BeHBr in P2_1/c | r2SCAN+rVV10 | atomic volume 18 Å³ per atom
BaAgSb in P6_3/mmc | HSEsol | computed Eg (direct) 1.04 eV | computed energy gap including spin-orbit interaction 0.25 eV | density 6.63 g/cm3 | decomposition energy (negative if stable) -133 meV atom⁻¹
TmLuPdPt in F-43m | GGA-PBE | atomic volume 20 Å³ per atom
RhPSe in P2_13 | r2SCANh | atomic volume 16 Å³ per atom
BaCoF4 in Cmc2_1, double counting: following, kelvin: 600 | PBEsol+DMFT at 600 K, paramagnetic | largest long-lived local moment along one axis in paramagnetic DMFT 2.9 μB | maximum DMFT instantaneous local moment √⟨m_z²⟩ 2.94 μB
InGeTe2 in R-3m | r2SCAN+rVV10 | ΔHf -0.2 eV/atom
La2GaAlO6 in R-3 | r²SCAN | density 6.89 g/cm3 | decomposition energy (negative if stable) 4 meV atom⁻¹ | cohesive energy (E_coh) 6.42 eV/atom
MnPoBr6 in P-31c | r2SCAN+U+rVV10 (remark: the magnetic order is undecided) | total magnetic moment per atom 0.0 μB per atom